clean W(110) vs. a-Si3N4, σ(NH2) = 4.3 nm⁻², σ(NH) = 4.3 nm⁻², initial uptake of bis(cyclopentadienyl)dimethylhafnium after the inhibitor (dimethylamino)trimethylsilane (100 Pa; a layer with a one-molecule gap in each cell wherever it stays), partial pressure of the precursor: 10 Pa / transition-state theory on optB88-vdW//r²SCAN+rVV10 (no better than guessing on published processes) (remark: r2SCAN+rVV10 missed its lab check on sticking probabilities; first steps on ideal surfaces, not a film's selectivity; one patch of a glass that a learned potential made; the slab has a lower form; this approach missed its lab check on selectivity; uptake on W(110) may be too high) / log10 of the uptake rate on W(110) over that on Si3N4 (150 °C): 6.9